Simulation summary

At the HISS level, NiZrF6 (R-3) shows a calculated E_g of 7.95 eV.

At the DD-RSH-CAM level, monoclinic Ga2Se3 shows a calculated E_g of 2.43 eV. As measured, it has a band gap of 1.98 eV (β, 300 K, indirect, optical absorption).

According to B3LYP+SOC, stannite Cu2CdSiTe4 has a calculated E_g of 1.14 eV.

At the HSE06 hybrid DFT level, HfSn2SiO8 (Cmm2) shows a calculated E_g of 3.87 eV.

At the HISS level, AuAl (Pnma) (remark: doubtful: it relaxed to a cell whose proportions differ from the given one's by over 8%) shows a calculated E_g of 0.00 eV. As measured, AuAl (phase not stated) has a band gap of 0 eV (metallic, no gap).

According to r2SCAN meta-GGA, TiMo3N4 (P-3m1) has a calculated E_g of 0.00 eV.

At the HSE06 hybrid DFT level, Au2AgZn (Pm) shows a calculated E_g of 0.00 eV.

At the HSE06 hybrid DFT level, In4BP5 (R3m) (remark: doubtful) shows a calculated E_g of 0.37 eV.

According to HSE06 hybrid DFT, VRuBi (F-43m) has a calculated E_g of 1.08 eV.

According to evGW@r²SCAN, RbC2N2Br (C2/m) has a calculated E_g of 9.08 eV.

According to LAK, Be3Zn5S5Se3 (P3m1) has a calculated E_g of 2.77 eV.

According to PBEsol+D3(BJ), ZnTe (P6422) (-0.8% [1-100] uniaxial strain) has a calculated E_g of 0.43 eV. Experiment gives unstrained ZnTe (cubic, F-43m) a band gap of 2.26 eV (300 K).